r2SCAN run on tantalum germanide TaGe in P213 finished: elastic shear modulus = 99 GPa, Young modulus = 252 GPa
HSE06 run on CsH2PO2 in Pnma finished: calculated minimum direct band gap = 6.84 eV
G0W0 with spin-orbit coupling run on cubic PbZrO3 in Pm-3m finished: calculated bandgap = 3.26 eV
r2SCAN run on CrRh6Zn5 intermetallic in Cmmm finished: bulk modulus B_0 = 198 GPa
r2SCAN run on Mn3FeCo4 intermetallic in P4/mmm finished: enthalpy of formation = -0.16 eV per atom
r2SCAN run on Cu2MgSiSeS3 in Cm finished: magnetization M = 0.00 μB/atom
r2SCAN run on Mn3Pd5Sn2 in R-3m finished: bulk modulus B_0 = 139 GPa
r2SCAN run on Ga3TiN4 in Pm-3m (remark: the magnetic order is undecided) finished: largest local moment = 0.53 μ_B, volume magnetization μ_0M = 0.11 T, absolute spin polarisation at the Fermi level = 64 %, energy of the lowest non-ferromagnetic order relative to the ferromagnetic state = 0.0 meV per magnetic atom
r2SCAN run on AlRaSi5O2N7 in P1 finished: bulk modulus B_0 = 169 GPa
r2SCAN run on magnesium nitride chloride (Mg2NCl) in R-3m finished: mass per unit volume = 2.92 g/cc, decomposition energy ΔE_d (compound minus competing phases) = 5 meV atom⁻¹, cohesive energy (E_coh) = 3.76 eV per atom
r2SCAN run on Cu2SiSeS2 in Imm2 finished: bulk modulus B_0 = 82 GPa
HSE06 run on CrCl2F in Immm finished: calculated bandgap = 3.94 eV
r2SCAN run on calcium scandium oxide CaSc2O in R-3m finished: elastic shear modulus = 27.4 GPa, Young modulus = 71 GPa
r2SCAN run on lead zirconium titanium oxide Pb3Zr2TiO9 in P3m1 finished: enthalpy of formation = -2.65 eV per atom
r2SCAN run on lutetium cobalt boride Lu3Co11B4 in P6/mmm (remark: the magnetic order is undecided) finished: largest local moment = 1.96 μ_B, volume magnetization μ_0M = 0.60 T, absolute spin polarisation at the Fermi level = 55 %, energy of the lowest non-ferromagnetic order relative to the ferromagnetic state = 2 meV per magnetic atom
r2SCAN+rVV10 run on RbH3P2O6 in P-1, (111) surface finished: specific surface energy = 0.34 J m⁻²